a perovskite cell of 8 BaZrO<sub>3</sub> units with co-substitution of 1 Ba by Na and 1 O by F (lowest arrangement found, stress-free, space group Amm2, pseudocubic axes a ≤ b ≤ c, single domain at 0 K and fixed strain) was studied in PBEsol (remark: not checked against measurements; the cell is polar, so this may be a frozen ferroelectric's response; its symmetry isn't settled), where its ε<sub>r</sub> along b between E = −1 and +1 MV/cm equals 69.2, its polarisation response to a 1 MV/cm field along b, in the less polarisable sense equals 5.54 μC cm⁻², its b-axis energy storage density (ESD) at 1 MV/cm in the stiffer sense equals 2.46 J/cm³, its P<sub>ind</sub> along b at 1 MV/cm (softer field polarity) equals 6.54 μC cm⁻² and its W<sub>st</sub> (1 MV/cm, E ∥ b, softer sense) equals 2.75 J/cm³.
rocksalt SrO with 4 Sr replaced by Ba in a supercell of 16 formula units (one quasi-random cell, stress-free, space group P1, pseudocubic axes a ≤ b ≤ c, single domain at 0 K and fixed strain) was studied in LDA (remark: not checked against measurements), where its large-signal permittivity along a over ±1 MV/cm equals 31.7, its ΔP<sub>a</sub> at E = 1 MV/cm equals 2.72 μC cm⁻² and its ESD at 1 MV/cm along a equals 1.35 J/cm³.
perovskite KTaO<sub>3</sub> with 4 K replaced by Na in a supercell of 8 formula units (one quasi-random cell, stress-free, space group Pmmm, pseudocubic axes a ≤ b ≤ c, single domain at 0 K and fixed strain) was studied in LDA (remark: the same calculation in r2SCAN+rVV10 missed its lab check; functionals give different space groups; the soft mode is very sensitive to the pseudopotentials), where its large-signal permittivity along a over ±1 MV/cm equals 183, its ΔP<sub>a</sub> at E = 1 MV/cm equals 16.13 μC cm⁻² and its ESD at 1 MV/cm along a equals 5.49 J/cm³.
rock-salt MgO with 2 Ti for Mg and 4 Li for Mg in 16 formula units (lowest arrangement found, stress-free, space group C2/m, pseudocubic axes a ≤ b ≤ c, single domain at 0 K and fixed strain) was studied in r2SCAN+rVV10 with PBEsol's Born charges and ε∞ (remark: not checked against measurements; r2SCAN+rVV10 misses the rise in permittivity seen in real (Be,Mg)O films), where its ε<sub>r</sub> along c between E = −1 and +1 MV/cm equals 15.1, its P<sub>c</sub>(E<sub>c</sub> = 1 MV/cm) − P<sub>c</sub>(0) for a field along c equals 1.24 μC cm⁻² and its ESD at 1 MV/cm along c equals 0.62 J/cm³.
Within PBEsol, NaTaO<sub>3</sub> (perovskite) ((111) film at +2% biaxial strain, space group P21/c, pseudocubic axes a ≤ b ≤ c, single domain at 0 K and fixed strain) (remark: the same calculation in r2SCAN+rVV10 missed its lab check; the soft mode is very sensitive to the pseudopotentials) is found to have an effective out-of-plane k value over ±1 MV/cm of 174, an out-of-plane induced polarization at 1 MV/cm of 15.33 μC cm⁻² and an out-of-plane energy storage density at 1 MV/cm of 6.26 J/cm³.
(Ga, Ta) co-doped BaZrO<sub>3</sub> perovskite (1 Ga and 1 Ta on Zr sites per 8 f.u.) (lowest arrangement found, stress-free, space group P4/m, pseudocubic axes a ≤ b ≤ c, single domain at 0 K and fixed strain) was studied in LDA (remark: not checked against measurements), where its ε<sub>r</sub> along c between E = −1 and +1 MV/cm equals 46.0, its P<sub>c</sub>(E<sub>c</sub> = 1 MV/cm) − P<sub>c</sub>(0) for a field along c equals 3.98 μC cm⁻² and its ESD at 1 MV/cm along c equals 1.97 J/cm³.
Within PBEsol, LaLuO<sub>3</sub> (perovskite) ((110) film at +2% biaxial strain, space group Pnma, pseudocubic axes a ≤ b, single domain at 0 K and fixed strain) (remark: not checked against measurements) is found to have an effective out-of-plane k value over ±1 MV/cm of 29.9, an out-of-plane induced polarization at 1 MV/cm of 2.56 μC cm⁻² and an out-of-plane energy storage density at 1 MV/cm of 1.29 J/cm³.
Within r2SCAN+rVV10 with PBEsol's Born charges and ε∞, PbTiO<sub>3</sub> (perovskite) ((111) film at -2% biaxial strain, space group P1, pseudocubic axes a ≤ b ≤ c, single domain at 0 K and fixed strain) (remark: this method missed its lab check; functionals give different space groups; the cell is polar, so this may be a frozen ferroelectric's response; one mode may be slightly unstable) is found to have an effective out-of-plane k value over ±1 MV/cm of 83.2, an electric-field-induced polarisation at 1 MV/cm along the stiffer of the two film-normal directions of 5.35 μC cm⁻² and an electrostatic energy density stored at 1 MV/cm in the dielectrically stiffer direction along the film normal of 2.51 J/cm³.
Within PBEsol, a perovskite (SrZrO<sub>3</sub>)_8 cell with La occupying 2 of the Sr positions and 1 more left vacant (lowest arrangement found, stress-free, space group Pm, pseudocubic axes a ≤ b ≤ c, single domain at 0 K and fixed strain) (remark: not checked against measurements; the cell is polar, so this may be a frozen ferroelectric's response) is found to have an ε<sub>r</sub> along b between E = −1 and +1 MV/cm of 38.4, a polarisation response to a 1 MV/cm field along b, in the less polarisable sense of 3.22 μC cm⁻², a b-axis energy storage density (ESD) at 1 MV/cm in the stiffer sense of 1.59 J/cm³, a P<sub>ind</sub> along b at 1 MV/cm (softer field polarity) of 3.39 μC cm⁻² and a W<sub>st</sub> (1 MV/cm, E ∥ b, softer sense) of 1.70 J/cm³.
Within r2SCAN+rVV10 with PBEsol's Born charges and ε∞, anatase TiO<sub>2</sub>:Lu,F (1 Lu replacing Ti, 1 F replacing O, 16-formula-unit cell) (lowest arrangement found, stress-free, space group Pm, the ideal anatase cell's axes a ≤ b, single domain at 0 K and fixed strain) (remark: this method missed its lab check; functionals disagree on whether it's polar; the cell is polar, so this may be a frozen ferroelectric's response) is found to have an ε<sub>r</sub> along b between E = −1 and +1 MV/cm of 80.1, a polarisation response to a 1 MV/cm field along b, in the less polarisable sense of 6.04 μC cm⁻², a b-axis energy storage density (ESD) at 1 MV/cm in the stiffer sense of 2.79 J/cm³, a P<sub>ind</sub> along b at 1 MV/cm (softer field polarity) of 7.97 μC cm⁻² and a W<sub>st</sub> (1 MV/cm, E ∥ b, softer sense) of 2.91 J/cm³.
potassium- and Ta-codoped perovskite CaTiO<sub>3</sub> (1 K for Ca, 1 Ta for Ti, 8 f.u.) (one quasi-random cell, stress-free, space group P1, pseudocubic axes a ≤ b ≤ c, single domain at 0 K and fixed strain) was studied in LDA (remark: the same calculation in r2SCAN+rVV10 missed its lab check; the perovskite cell's tilts and polarity may come from its cation order; the cell is polar, so this may be a frozen ferroelectric's response; r2SCAN+rVV10 overestimates undoped CaTiO3's permittivity), where its large-signal permittivity along a over ±1 MV/cm equals 140, its field-induced polarization along a at 1 MV/cm (stiffer sense) equals 10.93 μC cm⁻², its W<sub>st</sub> (1 MV/cm, E ∥ a, stiffer sense) equals 4.89 J/cm³, its induced dipole moment per unit volume along a at 1 MV/cm (softer bias polarity) equals 13.61 μC cm⁻² and its dielectric energy density under 1 MV/cm applied in the more polarizable sense along a equals 5.93 J/cm³.
Within LDA, halite-structure MgO with 1 Ga plus 1 Li on the Mg sublattice, 16 formula units per cell (lowest arrangement found, stress-free, space group I4/mmm, pseudocubic axes a ≤ b ≤ c, single domain at 0 K and fixed strain) (remark: not checked against measurements; r2SCAN+rVV10 misses the rise in permittivity seen in real (Be,Mg)O films) is found to have an ε<sub>r</sub> along b between E = −1 and +1 MV/cm of 10.4, a field-induced polarization along b at 1 MV/cm of 0.83 μC cm⁻² and a stored energy density ∫E dP from 0 to 1 MV/cm along b of 0.41 J/cm³.